First-principles data

We ran r2SCAN+rVV10 on Sm3BO3S3 (P-1, triclinic) and found that its formation energy is -2.91 eV/atom.

We ran r²SCAN on MgPo6Te2 (P4/nmm, tetragonal) and found that its formation energy is -0.17 eV/atom.

When RuW5Ta2 (P4/mmm, tetragonal) is calculated with PBE, the formation energy is -0.13 eV/atom.

When MgIrCuBe (F-43m) is calculated with r²SCAN, the formation energy is -0.19 eV/atom.

We ran r2SCAN+rVV10 on ZrThTe2 (P4/mmm, tetragonal) and found that its formation energy is -1.04 eV/atom.

When Bi2PtTe2Se3 (P-3m1) is calculated with r2SCAN+D4, the formation energy is -0.42 eV/atom.

We ran r2SCAN+rVV10 on MgIn2Te3I2 (P3m1) and found that its formation energy is -0.69 eV/atom.

We ran r2SCAN+rVV10 on SrHgO2 (R-3m) and found that its formation energy is -1.88 eV/atom.

When SnMgBaS4 (I-4, tetragonal) is calculated with vdW-DF-cx, the formation energy is -1.26 eV/atom.

We ran r2SCAN+rVV10 on Cs2PoBr6 (P-3m1, trigonal) and found that its formation energy is -1.31 eV/atom.

We ran r2SCAN+rVV10 on BiTlTe2 (R-3m, rhombohedral) and found that its formation energy is -0.35 eV/atom.

When PbPo6Te2 (P4/nmm, tetragonal) (without spin polarization) is calculated with r²SCAN, the formation energy is -0.09 eV/atom.

When GeSb2O6 (P312, trigonal) is calculated with r²SCAN, the formation energy is -1.51 eV/atom.

We ran r²SCAN on CuPt3Zr2Sc2 (Pn-3m, cubic) and found that its formation energy is -0.93 eV/atom.

When Cd2Hg2Sr (I4/mmm, tetragonal) is calculated with r2SCAN+rVV10, the formation energy is -0.37 eV/atom.

When Ga2Se3 (C2/m) is calculated with r2SCAN+D4, the formation energy is -0.64 eV/atom. When Ga2Se3 (phase not stated) is measured, the formation enthalpy is -406 kJ/mol (298 K, emf cell).

We ran PBE on Y2Cu2In (P4/mbm) and found that its formation energy is -0.41 eV/atom.

When CuLaH3 (Pm-3m, cubic) is calculated with r²SCAN, the formation energy is -0.32 eV/atom.

We ran PBEsol on BiLi3BrCl5 (P1, triclinic) and found that its formation energy is -1.48 eV/atom.

We ran r2SCAN+rVV10 on Cs6PtTe2 (Fm-3m) and found that its formation energy is -0.78 eV/atom.

We ran r2SCAN+rVV10 on CsIF2 (P4/mmm, tetragonal) and found that its formation energy is -2.00 eV/atom.

We ran r2SCAN+D4 on NbSeBr (P6_3mc, hexagonal) and found that its formation energy is -1.06 eV/atom.

When AuPdNb6 (Pm-3, cubic) is calculated with r2SCAN+rVV10, the formation energy is -0.15 eV/atom.

When BiRuTh (F-43m, cubic) is calculated with PBEsol, the formation energy is -0.37 eV/atom.